[r²SCAN+D4] LiB8N8 [No. 156]: enthalpy of formation = -1.23 eV atom⁻¹